Computed values

Q: What does LAK on r2SCAN geometries give for an In atom (with a share of the trapped electrons; neighbours O at 2.03, 2.22, 2.24 and 2.27 Å; nearest metal Ga at 2.69 Å; 1.77 Å from the defect) at an O vacancy (charge 0; the missing O was bonded to 3 In and 1 Ga; nearest metals Ga at 1.4 Å, In at 1.8 Å, In at 2.3 Å, In at 2.9 Å and Ga at 3.7 Å) in amorphous In-Ga-Zn oxide (In:Ga:Zn = 3:2:1) (remark: such values missed their lab check, which had only other elements; a learned potential made the glass; the structure isn't a minimum in HSE06; the sign means little, as η is near 1)?
A: The nuclear quadrupole interaction constant C_Q(¹¹⁵In) is 172 MHz and the asymmetry parameter of the nuclear quadrupole interaction is 0.93.

Q: What does r2SCAN give for an In atom (bonded to 6 O at 2.13 to 2.35 Å) in amorphous In-Ga-Zn-O (In:Ga:Zn = 4:2:3) (undefected host, quenched structure no. 5) (remark: such values missed their lab check, which had only other elements; a learned potential made the glass)?
A: The nuclear quadrupole interaction constant C_Q(¹¹⁵In) is -145 MHz and the asymmetry parameter of the nuclear quadrupole interaction is 0.74.